| Compound | Symmetry | Case | Method | Remark | Result | observed |
|---|---|---|---|---|---|---|
| caesium hexafluoroosmate(V) (CsOsF6) | No. 148 | -1.5% axial strain in the [1-100] direction | r2SCAN+D3(BJ)-ATM | - | largest spin moment on one atom 1.673 μB; energy relative to the unstrained cell 0.391 meV/atom; uniaxial stress, positive in tension -0.503 GPa | - |
| alpha-PbO2-type tin(IV) oxide | - | applied [010]–[100] shear of +3.6% | r²SCAN | - | static dielectric constant 11.8 | unstrained SnO2 (cassiterite, P42/mnm): static permittivity = 14 (natural mineral, dielectric-liquid separation method) |
| CaMgAu2Sn | I-4m2 | - | HISS | - | density of states within about 0.2 eV of the Fermi level 0.451 states/eV per atom | - |
| barium bismuth aluminum oxide BaBi2Al2O7 | No. 155 | +1.5% equibiaxial strain in (0001) | DD-PBE0 | - | calculated smallest direct gap 5.922 eV | - |
| ordered Mg0.25Hg0.25Zn0.5Te0.5Se0.5 | No. 5 | - | PBEsol | - | volume 27.6 Å³ per atom | - |
| MgYCuZn | F-43m | - | HISS | without LO-TO splitting | highest zone-center phonon 227 cm⁻¹ | - |
| TiGaSi | Cmcm | +2.4% biaxial strain in the (001) plane | HSE06 | - | calculated band gap 0.00 eV | - |
| ordered Mg0.5Cd0.5Te | No. 26 | - | PBEsol | - | mean electronic relative permittivity 6.888; long-wavelength refractive index (mean over directions) 2.624 | - |
| Cd2Mg2SSe3 | P3m1 | - | PBEsol | - | formation energy -0.92 eV per atom | - |
| rubidium silver copper sulfide RbAg2CuS2 | No. 139 | - | r²SCAN | without LO-TO splitting | highest zone-center phonon 428 cm⁻¹ | - |
| NiAuPb2 intermetallic | No. 164 | -1.2% equibiaxial strain in (10-10) | SCAN | - | density of states within about 0.2 eV of the Fermi level 0.501 states/eV per atom; mean Fermi velocity 7.627 10⁵ m/s | - |
| barium tungsten oxide BaWO3 | No. 221 | - | HSEsol | - | calculated band gap 0.00 eV | - |
| cesium strontium ruthenium oxide Cs2SrRuO6 | No. 225 | - | PBEsol | - | shear modulus (Hill average) 38.89 GPa; Young's modulus (Hill average) 99.70 GPa; elastic constant C11 147.7 GPa; elastic constant C12 40.32 GPa; elastic constant C44 31.27 GPa | - |
| WPt5 intermetallic | No. 123 | - | r2SCAN+rVV10 | - | density of states within about 0.4 eV of the Fermi level 1.074 states/eV per atom | - |
| Mg2SnSiN4 | I-42m | - | PET-OMat-S+D3(BJ) (machine-learned potential) | - | formation energy -0.88 eV per atom | - |
| Li2SiS3 | No. 36 | at a pressure of 4 GPa | PBEsol | without LO-TO splitting | highest zone-center phonon 607 cm⁻¹ | - |